PET-OMat-S (machine-learned potential) predicts that Cr3Ta3N4 (P4mm, #99) has a minimum optical phonon frequency ω_min at the Γ point (imaginary modes negative) of 62.15 cm⁻¹.
DFT-PBE predicts that HfPdO3 (R-3, #148) has a minimum optical phonon frequency ω_min at the Γ point (imaginary modes negative) of -117.5 cm⁻¹.
vdW-DF gives GaIn2BiO6 (R3, #146) a minimum optical phonon frequency ω_min at the Γ point (imaginary modes negative) of 105.7 cm⁻¹.
GFN1-xTB (tight binding) predicts that Ge3Si (R-3m, #166) has a minimum optical phonon frequency ω_min at the Γ point (imaginary modes negative) of 45.56 cm⁻¹.
GFN1-xTB (tight binding) predicts that In6P5As (C222) has a minimum optical phonon frequency ω_min at the Γ point (imaginary modes negative) of 44.46 cm⁻¹.
DFT-PBE gives GaAuLi2 (F-43m, #216) a minimum optical phonon frequency ω_min at the Γ point (imaginary modes negative) of 125.0 cm⁻¹.
DFT-PBE gives Sc3HfN4 (Pm-3m, #221) a minimum optical phonon frequency ω_min at the Γ point (imaginary modes negative) of 192.6 cm⁻¹.
MACE-MPA-0 (machine-learned potential) predicts that NiCoSi4 (P4/mmm, #123) has a minimum optical phonon frequency ω_min at the Γ point (imaginary modes negative) of 155.9 cm⁻¹.
rev-vdW-DF2 predicts that cubic SrTiO3 (Pm-3m) (+1% uniaxial strain along [111]) (remark: doubtful) has a minimum optical phonon frequency ω_min at the Γ point (imaginary modes negative) of -134.9 cm⁻¹.
DFT-PBEsol predicts that WC-type vanadium nitride (P-6m2, #187) has a minimum optical phonon frequency ω_min at the Γ point (imaginary modes negative) of 576.7 cm⁻¹.
PET-OMat-S (machine-learned potential) gives an isolated sheet of cobalt(II) bromide (remark: not the ground state; doubtful) a minimum optical phonon frequency ω_min at the Γ point (imaginary modes negative) of 90.37 cm⁻¹.
PBE+D3(BJ) gives Bi2O2Se (I4/mmm) a minimum optical phonon frequency ω_min at the Γ point (imaginary modes negative) of 54.12 cm⁻¹.